Simulation summary

## O vacancy near the interface of Hf₀.₅Zr₀.₅O₂/SiO₂ on Si(001), 2.7 Å into the amorphous SiO2 from interface 2, the first interface of SiO2 with Hf0.5Zr0.5O2, at a site bonded to 2 Si, Fermi level at the VBM of Si, against O2 molecules
r²SCAN results
remark: one site in one model; not checked against measurements
formation energy (charge 0): 5.42 eV